Computed values

* amorphous In-Ga oxide (In:Ga = 1:5), H atom (neighbours Ga at 1.61 Å (which has 5 O); nearest O at 2.61 and 2.73 Å) at an O vacancy holding one H (charge 0; as H on metal; the missing O was bonded to 3 Ga; nearest metals Ga at 2.1 Å, Ga at 2.3 Å, Ga at 2.5 Å, Ga at 3.2 Å and In at 3.4 Å): LAK on r²SCAN geometries (remark: not checked against measurements; a learned potential made the glass; this form is never the stable one in HSE06) ¹H isotropic hyperfine parameter a 3.1 MHz, principal value of A(¹H) with the smallest magnitude 2.2 MHz, intermediate-magnitude principal value of the ¹H hyperfine tensor 2.2 MHz, largest-magnitude eigenvalue of the ¹H hyperfine matrix 5.0 MHz
* rutile SnO2, defect pair of Zr on the Sn site and a Sn monovacancy, lowest-energy structure on the migration pathway: r²SCAN (remark: not checked against measurements) V_rel (q = -4, EF = VBM) 14.9 Å³, relaxation volume in charge state -4 with the Fermi level at the conduction band minimum -19.3 Å³
* HF-mediated Si–O bond scission in the SiO2 model cluster SiF3-OSi(OH)3 in water, 1 further explicit water, etchant at 1 mol/L, associative path: PBE0-D3(BJ)/SMD//B3LYP-D4 (remark: this method missed its lab check; a structure keeps a stray imaginary mode) Gibbs free energy change from the separated reactants to the second intermediate, an adduct, at 25 °C 27.8 kJ/mol
* reaction Rh(EtCp)(CO)2* → Rh(CO)2* + (EtCp)* on Rh(111) precovered with 10.2 H per nm², surface cell area 1.57 nm²: harmonic transition-state theory on optB88-vdW//rev-vdW-DF2 (remark: the same calculation in rev-vdW-DF2 missed its lab check on clean surfaces' barriers; DFT didn't follow the whole path; may be too fast, as any rise to the separated fragments isn't counted) log10 k_fwd (s⁻¹) at 200 °C 6.0, log10 k_fwd (s⁻¹) at 300 °C 7.3, log10 k_fwd (s⁻¹) at 400 °C 8.2, common logarithm of the reaction probability per surface collision from the gas phase at 300 °C, layer blocking not included 0.0
* galena (PbS) in Fm-3m, Ru on the Pb site, using elemental reference phases for the atomic chemical potentials: r²SCAN+rVV10 with HSE06 band edges (remark: not checked against measurements) ΔHf (EF = E_VBM + Eg/2) 2.49 eV, equilibrium charge state for a mid-gap Fermi level 1 e
* reaction cyclo[CH(Si)CHCHCHCH]* → (Cp)* + Si* on Mo/Si-terminated tetragonal MoSi2(110): RPBE//rev-vdW-DF2 (remark: not checked against measurements) reaction energy E_rxn, non-interacting separate adsorbates -0.03 eV
* wurtzite AlN with Ga on 16.7% of the cation sites and Y on 16.7% of the cation sites, stress-free, one quasi-random Al32Ga8Y8N48 cell: HSE06 on r²SCAN+rVV10 geometries (remark: this method missed its lab check) calculated band gap Eg (counting any defect levels) 4.14 eV
* ZrN in Fm-3m, dissolved Pd, rich limits set by the pure elements or spontaneous vacancies, ignoring other compounds: RPBE on r²SCAN geometries (remark: not checked against measurements) equilibrium interstitial diffusion activation energy Q in the Zr-rich limit, measured from its lowest-energy site 5.96 eV, equilibrium interstitial diffusion activation energy Q in the N-rich limit, measured from its lowest-energy site 6.85 eV
* In-Ga-Zn oxide (amorphous, 10:1:1 metal atomic ratio), In atom (bonded to 6 O; 3.81 Å from the defect) at interstitial H (charge -1; as H on metal; nearest metals In at 1.8 Å, Ga at 2.3 Å, In at 2.9 Å, In at 2.9 Å and In at 3.7 Å): r²SCAN (remark: such values missed their lab check, which had only other elements; a learned potential made the glass; usually not the lowest form at this charge) QCC C_Q for In-115 108 MHz, asymmetry ηQ of the quadrupole coupling tensor 0.80
* MoOCl3* → MoCl3* + O* on Mo(110) precovered with 7.1 CH3/nm², surface cell area 1.12 nm²: harmonic transition-state theory on rev-vdW-DF2 (remark: this method missed its lab check on clean surfaces' barriers; the saddle has no imaginary mode on a rigid slab; the layer rearranges into a higher form than its reference, and a lower one may exist; may be too fast, as any rise to the separated fragments isn't counted; further bonds break past the saddle) common logarithm of the reaction probability per surface collision from the gas phase at 300 °C, layer blocking not included 0.0
* perovskite BaZrO3 supercell of 8 formula units with 1 Zr replaced by Ga and another 1 by Nb, lowest-energy configuration found, relaxed to zero stress, space group C2/m: DD-PBE0 on r²SCAN+rVV10 geometries (remark: not checked against measurements; its symmetry isn't settled) calculated band gap Eg 4.36 eV
* TiSi2 in Cmcm, Ni migration by the vacancy mechanism, on Si's site, paired with a vacancy of Si, axes a < c < b: RPBE on r²SCAN geometries (remark: not checked against measurements) solute–vacancy binding energy (positive = attractive) -0.21 eV